DFT results

PBEsol on rescaled r2SCAN geometries run on OsSi (space group Pm-3m), free-standing 0.21 nm thick (110) film, 1 atomic layer, 300 K, current along [1-10] (remark: not checked against measurements) finished: width-normalized ballistic conductance at ΔE_F = -0.2 eV = 5.00 G₀/nm, width-normalized ballistic conductance at ΔE_F = -0.1 eV = 4.58 G₀/nm, width-normalized ballistic conductance at ΔE_F = +0.1 eV = 3.90 G₀/nm, width-normalized ballistic conductance at ΔE_F = +0.2 eV = 3.71 G₀/nm
PBEsol on rescaled r2SCAN geometries run on Al3Ir (space group P63/mmc), suspended (11-20)-oriented film, 0.64 nm in thickness,, conduction along [0001] at 300 K, 3 atomic planes thick (remark: not checked against measurements) finished: ballistic conductance per unit width = 3.63 G₀/nm, ballistic conductance per unit cross-sectional area = 0.439 ×10¹⁵ S/m², bulk-normalized ballistic conductance per area = 1.12, conductivity normalised by its bulk value at the same constant τ = 0.972
PBEsol + non-self-consistent spin-orbit coupling on rescaled r2SCAN geometries run on Pt2Si (space group I4/mmm), free-standing 3.08 nm thick (001) film, 21 atomic layers, both faces Si-terminated, 300 K, current along [010] (remark: not checked against measurements) finished: ballistic conductance per unit width = 13.4 G₀/nm, ballistic conductance per unit cross-sectional area = 0.337 ×10¹⁵ S/m², bulk-normalized ballistic conductance per area = 0.702, conductivity normalised by its bulk value at the same constant τ = 0.477
RPBE on rescaled r2SCAN geometries run on WSi2 (space group I4/mmm), suspended (110)-oriented film, 1.14 nm in thickness,, 5 atomic planes, ordered array of 5.6 F adatoms per nm² on the upper surface, at 300 K, current flow in the [1-1-1] direction (remark: not checked against measurements; functionals differ widely on its moments) finished: ballistic conductance per unit width = 7.26 G₀/nm, ballistic conductance per unit cross-sectional area = 0.491 ×10¹⁵ S/m², bulk-normalized ballistic conductance per area = 3.08, conductivity normalised by its bulk value at the same constant τ = 1.41, G_bal/G_bal,clean along the same crystal direction = 1.16